## Hf2TiSe4Te2 in Cm, two-dimensional structure, 2L
optB88-vdW results
N(E) within ~0.2 eV of EF: 0.256 states/eV per atom

## Cd2HgSSe2 (010) surface in Cmc21, 3.7 Å thin film
PBEsol results
electron affinity (EA): 4.06 eV

## Mg2ZrTiO6 in P21/c
rSCAN results
remark: doubtful
electron effective mass m*: 1.21 m₀

## Se2S in P1, neutral Se-on-S antisite (site 1 of 2), simulation box of 36 atoms
HSE06+D3(BJ) results
calculated largest eigenvalue gap in the neighborhood of the Fermi level: 2.045 eV
calculated occupied-unoccupied gap: 2.045 eV